Calculated properties

Q: What does r²SCAN give for brittle cleavage along a (111) sheet of Ag solutes occupying Cu lattice sites in Cu [Fm-3m, No. 225] (6.03 Ag per nm² or 1 per 3 primitive cells of the plane, neutral cell, cut between atomic planes 2.06 Å apart) (remark: not checked against measurements)?
A: The relaxed W_sep (total for the two surfaces) is 2.61 J m⁻².